Simulation summary

FeCl2(10-14), top Fe atom (originally bonded to 5 Cl) carrying 1 CH3 (the surface has 1 Cl fewer), 1.50 nm² cell by r²SCAN+rVV10 -> Bader charge of the Fe atom 1.26 e, total Bader charge of the ligands -0.50 e, outward displacement of the Fe atom -0.05 Å, length of the Fe atom's shortest bond to the surface 2.32 Å, number of the Fe atom's remaining bonds to the surface 3